Computed values

Formula, Symmetry, Case, Functional, Result
MoNb2N3, P-3m1, -, LDA (VWN), "near-Fermi-level density of states (DOS, window half-width ≈ 0.2 eV) 0.571 states/eV per atom"
γ-TiCu, P4/nmm, +2.25% biaxial strain in the (001) plane, LDA, "near-Fermi-level density of states (DOS, window half-width ≈ 0.2 eV) 0.617 states/eV per atom; mean magnitude of the group velocity on the Fermi surface 3.755 10⁵ m/s; ΔE vs. the undeformed cell 8.388 meV/atom; average in-plane stress (tensile positive) 4.463 GPa"
tetragonal TaWTe8 (tantalum tungsten telluride), P422, -, LDA, "near-Fermi-level density of states (DOS, window half-width ≈ 0.2 eV) 0.387 states/eV per atom"
Hf2CN, C2/m, -, r2SCAN, "near-Fermi-level density of states (DOS, window half-width ≈ 0.2 eV) 0.212 states/eV per atom"
rhombohedral Pb5As (lead arsenide), R32, on the lattice of Pb5Sb, SCAN, "near-Fermi-level density of states (DOS, window half-width ≈ 0.2 eV) 0.530 states/eV per atom"
trigonal InB2N2Sb, P3m1, -, r2SCAN+rVV10, "near-Fermi-level density of states (DOS, window half-width ≈ 0.2 eV) 0.123 states/eV per atom"
cubic Sc-Ru-Zn compound ScRuZn2, Fm-3m, -, WC, "near-Fermi-level density of states (DOS, window half-width ≈ 0.2 eV) 1.088 states/eV per atom; mean magnitude of the group velocity on the Fermi surface 3.300 10⁵ m/s"
HfZrTaNb2N5, Imm2, -, vdW-DF-C09, "near-Fermi-level density of states (DOS, window half-width ≈ 0.2 eV) 0.369 states/eV per atom"
MnSTe, P-6m2, -, PBEsol, "near-Fermi-level density of states (DOS, window half-width ≈ 0.2 eV) 0.646 states/eV per atom; spin polarization near EF 58.10 %; maximum atom-resolved spin moment 1.731 Bohr magnetons"
hexagonal ZnSe (zinc selenide), P63/mmc, -, LDA, "near-Fermi-level density of states (DOS, window half-width ≈ 0.2 eV) 0.114 states/eV per atom; energy difference ΔE with respect to the zincblende phase 282.6 meV/atom"
monoclinic GeSi3C3Sn, Pm, -2.4% biaxial strain in the (010) plane, WC, "near-Fermi-level density of states (DOS, window half-width ≈ 0.2 eV) 0.045 states/eV per atom"
NaTl-type LiAl, -, +1.5% biaxial strain in the (001) plane, PBE, "near-Fermi-level density of states (DOS, window half-width ≈ 0.2 eV) 0.179 states/eV per atom; mean magnitude of the group velocity on the Fermi surface 5.690 10⁵ m/s; ΔE vs. the undeformed cell 1.410 meV/atom; average in-plane stress (tensile positive) 0.962 GPa"